DFT results

r²SCAN+rVV10 predicts that the (100) surface of Bi2Mg10Te7 (P21) has a surface energy of 0.38 J/m2.
DFT (r2SCAN) gives CuPdTe3 (P-3m1, No. 164) a net moment of 0.00 μB/atom.
DFT (r2SCAN) predicts that an AlB2-type MnB2(11-23) slab (P6/mmm, No. 191) has a surface energy of 2.14 J/m2.
r²SCAN+rVV10 gives NiBSb2 (Cmcm, No. 63) a density of 7.30 g/cm³, an energy above competing phases of 403 meV/atom, a cohesive energy of 3.95 eV/atom and a states at Fermi level of 0.43 per eV per atom.
the RPA on formation and cohesion (on r²SCAN's orbitals) gives Ta2Ru3 (C2/m, No. 12) a cohesive energy by the RPA of 7.55 eV per atom and a formation energy by the RPA of -0.37 eV per atom.
r²SCAN+rVV10 predicts that Y2ZnNiSe5 (P-3m1, No. 164) has a net moment of 0.00 μB/atom.
DFT (r2SCAN) gives LiCaGe3 (P-3m1) a density of 4.14 g/cm³, an energy above competing phases of 39 meV/atom, a cohesive energy of 3.48 eV/atom and a states at Fermi level of 0.10 per eV per atom.
hybrid DFT (HSE06) predicts that LiNbO3-type MnSnO3 has a mean altermagnetic splitting in HSE06 of 0.037 eV.
r²SCAN+U predicts that Y2Ni2O5 (P-1, No. 2) has a largest atomic moment of 1.66 μB, a magnetisation of 0.00 T and a lead of parallel spins over the best other order of -82 meV per magnetic atom.
r²SCAN+DMFT at 600 K predicts that Rh3V2O10 (P42/mnm) has a magnetic ions' share of the states at the poorer edge of the gap by DMFT, taken as 0 if there is no gap or a wide band sets it of 0.00 %.
DFT (r2SCAN) predicts that a PdTiO4(110) slab (P2/c, No. 13) has a surface energy of 1.02 J/m2.
DFT (r2SCAN) gives Ba5CuC2O2 (C2/m, No. 12) (remark: the magnetic order is undecided) a net moment of 0.02 μB/atom.
r²SCAN+U predicts that MgMnScO4 (C2/c, No. 15) has an energy of formation of -2.98 eV/atom.
r²SCANh predicts that V3O4 (I41/amd) has a largest atomic moment of 1.80 μB, a magnetisation of 0.00 T and a lead of parallel spins over the best other order of -83 meV per magnetic atom.
r²SCAN+DMFT at 600 K with a fixed double counting, paramagnetic predicts that Fe5AlH4 (P-3m1, No. 164) (double counting: fixed, bands: r2scan, kelvin: 600) has a paramagnet's gap by DMFT of 0.0 eV, a paramagnet's largest lasting local moment along one axis by DMFT of 1.23 μB and a largest instantaneous local moment along one axis by DMFT of 2.08 μB.
DFT-PBEsol predicts that In7Si (R-3m, No. 166) has a net moment of 0.00 μB/atom.
DFT (r2SCAN) gives ZnTi4N3 (P63/mmc, No. 194) a density of 5.53 g/cm³, an energy above competing phases of 26 meV/atom, a cohesive energy of 5.87 eV/atom and a states at Fermi level of 0.53 per eV per atom.
r²SCAN+U+rVV10 predicts that CoThCl6 (P21/c, No. 14) has an energy of formation of -1.92 eV/atom.
diffusion Monte Carlo on cohesion (with LDA's fixed nodes, against r²SCAN+rVV10) gives TeSeO4 (Cc, No. 9) a correction by diffusion Monte Carlo to the cohesive energy of -0.30 eV per atom.
r²SCAN+rVV10 gives RbCdInBi2 (P2/m, No. 10) a density of 6.72 g/cm³, an energy above competing phases of 10 meV/atom, a cohesive energy of 2.26 eV/atom and a states at Fermi level of 0.09 per eV per atom.
DFT (r2SCAN) predicts that ScNi (Cmcm, No. 63) has a net moment of 0.00 μB/atom.
DFT (r2SCAN) predicts that Ti2VAl (P4/mmm, No. 123) has an energy of formation of -0.26 eV/atom.
rev-vdW-DF2 gives BiSbCl8 (Pnma, No. 62) a net moment of 0.00 μB/atom.
DFT-PBEsol gives TiTaReAu (P4/nmm) an energy of formation of -0.30 eV/atom.